First-principles data

| formula | symmetry | case | method | remark | result |
|---|---|---|---|---|---|
| gas-phase reaction SiCl3(CH2CH2CH3) + HOSiH2OSiH2OH → SiCl2(CH2CH2CH3)(OSiH2OSiH2OH) + HCl | - | second reactant: a molecular model of a pair of neighbouring silanols; surface modeled: silica | ωB97X-D3(BJ) | - | H-O Mayer bond order (longer reacting bond in the second reactant) 0.93 |
| Sn_Ga-H complex near the a-Al2O3/a-InGa3Zn2O8 interface | - | d_int = 6.3 Å (in a-InGa3Zn2O8, from interface #1) | r²SCAN | one site in one model; shallow levels aren't counted; includes a wider rearrangement of the stack; its depth differs with its charge | stable defect charge from VBM to CBM of amorphous InGa3Zn2O8 2 e |
| vacuum-separated ZrO2 (101) slab containing 8 cation planes and constructed from the non-centrosymmetric orthorhombic structure (space group Pca2_1) | - | c-axis polarization, per 37 Å² cell: 2 extra OH⁻ on the positive side, 2 extra H⁺ on the negative side | r2SCAN+rVV10 | not checked against measurements; it may have no barrier to the lower form; only metastable | mean QTAIM charge of the cations in cation plane 7 from the surface at the positive end of the polarization 2.66 e; mean QTAIM charge of the cations in cation plane 8 from the surface at the positive end of the polarization 2.62 e |
| titanium disilicide (TiSi2) | Fddd | randomly placed C atoms on Si sites, Si-site fraction 18%, overall site fraction 11.9/100 | PBEsol | the lattice partly rebuilt itself on relaxing | closest C···C contact 2.75 angstrom; shortest C–Ti distance 2.01 angstrom; shortest C–Si distance 1.84 angstrom; closest Ti···Ti contact 2.53 angstrom; shortest Ti–Si distance 2.37 angstrom; closest Si···Si contact 2.32 angstrom |